Simulation summary

DFT-r2SCAN run on tetragonal niobium dioxide (I41/amd, tetragonal), +0.5% [110] uniaxial strain finished: avg. transverse strain ε_T = -0.180 %
DFT-PBEsol run on tetragonal InN2Sc (P4/mmm, tetragonal), -1.5% [001] uniaxial strain finished: avg. transverse strain ε_T = 0.436 %
DFT-PBEsol run on Ti3VO6 (R3), +1.5% uniaxial strain along [11-20] finished: avg. transverse strain ε_T = -0.520 %
DFT-PBE run on trigonal AlB2P3 (P3m1, trigonal), +1% [0001] uniaxial strain finished: avg. transverse strain ε_T = -0.168 %
DFT-PBEsol run on Sr2RuSnO6 (I4/m), +0.8% uniaxial strain along [001] finished: avg. transverse strain ε_T = -0.246 %
rev-vdW-DF2 run on hexagonal MoSe2TaTe2 (P-6m2, hexagonal), -1.2% [1-100] uniaxial strain finished: avg. transverse strain ε_T = 0.333 %
DFT-PBEsol run on hexagonal BiNa6Sb (P-6m2, hexagonal), -1% [0001] uniaxial strain finished: avg. transverse strain ε_T = 0.075 %
r2SCAN+D3(BJ) run on trigonal HfS4Sn (P-3m1, trigonal), +0.8% [11-20] uniaxial strain finished: avg. transverse strain ε_T = -0.176 %
DFT-PBE run on KW3O9 (P6mm), +0.8% uniaxial strain along [0001] finished: avg. transverse strain ε_T = -0.061 %
DFT-PBEsol run on trigonal C2NbSi (P3m1, trigonal), +1.5% [1-100] uniaxial strain finished: avg. transverse strain ε_T = -0.362 %
DFT-PBE run on trigonal CdTe2Zn (P3m1, trigonal), -2% [11-20] uniaxial strain finished: avg. transverse strain ε_T = 0.577 %
PBE+D3(BJ) run on W3SnS5Se3 (P3m1), -3% uniaxial strain along [11-20] finished: avg. transverse strain ε_T = 0.739 %
DFT-PBEsol run on hexagonal Ge3Ti5 (P63/mcm, hexagonal), +1.5% [0001] uniaxial strain finished: avg. transverse strain ε_T = -0.203 %
DFT-PBEsol run on trigonal Ge2Si3Sn (P3m1, trigonal), +0.75% [1-100] uniaxial strain finished: avg. transverse strain ε_T = -0.184 %
DFT-r2SCAN run on tetragonal Bi2LaLi (P4/nmm, tetragonal), +0.75% [110] uniaxial strain finished: avg. transverse strain ε_T = -0.284 %
DFT-PBEsol run on rhombohedral GaIn3P4 (R3m, rhombohedral), +1.5% [0001] uniaxial strain finished: avg. transverse strain ε_T = -0.327 %
DFT-PBEsol run on rhombohedral Al4NiPt3 (R3, rhombohedral), -1% [1-100] uniaxial strain finished: avg. transverse strain ε_T = 0.331 %
DFT (LDA) run on trigonal C2SiTa (P3m1, trigonal), -1.5% [11-20] uniaxial strain finished: avg. transverse strain ε_T = 0.345 %
DFT-PBE run on rhombohedral BiFe2O6Ti (R3, rhombohedral), -1.5% [11-20] uniaxial strain (remark: doubtful: the cells may differ in a second way, such as a distortion that only some of them made, so their differences needn't come from the stated change) finished: avg. transverse strain ε_T = 0.738 %
DFT-PBEsol run on tetragonal BaHfZn2 (P4/mmm, tetragonal), -1% [110] uniaxial strain finished: avg. transverse strain ε_T = 0.177 %
PBE+D3(BJ) run on hexagonal MoSe4Ti (P-6m2, hexagonal), -0.75% [0001] uniaxial strain finished: avg. transverse strain ε_T = 0.059 %
DFT-PBEsol run on RuCuAl4 (P21/m), +1.5% uniaxial strain along [001] (remark: doubtful) finished: avg. transverse strain ε_T = -0.409 %
DFT-PBEsol run on trigonal CHfN2Zr2 (P3m1, trigonal), -1.2% [0001] uniaxial strain finished: avg. transverse strain ε_T = 0.307 %
DFT-PBEsol run on rhombohedral cadmium zirconate (R3c, rhombohedral), +3% [1-100] uniaxial strain finished: avg. transverse strain ε_T = -1.108 %
DFT-PBE run on tetragonal tantalum dioxyfluoride (P4/mmm, tetragonal), -1.2% [001] uniaxial strain finished: avg. transverse strain ε_T = 0.047 %
PBE+D3(BJ) run on monoclinic Ga7InS4Se4 (Cm, monoclinic), -2% [010] uniaxial strain finished: avg. transverse strain ε_T = 0.410 %
DFT-PBE run on trigonal C3Si2Ti (P3m1, trigonal), +1% [0001] uniaxial strain finished: avg. transverse strain ε_T = -0.179 %
DFT-PBEsol run on tetragonal Fe2PtRu (P4/mmm, tetragonal), +1.6% [110] uniaxial strain finished: avg. transverse strain ε_T = -0.406 %
DFT-PBEsol run on ZrO2 (P42/nmc), +3% uniaxial strain along [110] finished: avg. transverse strain ε_T = -0.532 %
DFT-r2SCAN run on GaSe (I4/mcm), -1.2% uniaxial strain along [110] finished: avg. transverse strain ε_T = 0.259 %
PBE+D3(BJ) run on trigonal Al4S2SeTe (P3m1, trigonal), +1.5% [1-100] uniaxial strain finished: avg. transverse strain ε_T = -0.336 %
DFT-PBE run on Zr2Rh2BiSb (R3m), +0.5% uniaxial strain along [0001] finished: avg. transverse strain ε_T = -0.152 %